DFT results

crystal; case; functional; result
H-covered Si(001)-2×1; reaction SiCl2(g) + H* → SiHCl2* (insertion in a surface bond) at a surface Ge atom next to Si, surface cell area 2.36 nm²; r2SCAN+rVV10; "product-state bond length of the newly formed Si–Ge bond 2.38 angstrom; product-state bond length of the newly formed Si–H bond 1.48 angstrom"
H-covered Ge(100)-(2×1) at 1 ML (one H per dimer atom); reaction Ge-H* + SiCl4 → Ge-SiCl3* + HCl (ligand exchange on a hydrogen-ended surface), surface cell area 1.28 nm²; r2SCAN+rVV10; product-state bond length of the newly formed Si–Ge bond 2.37 angstrom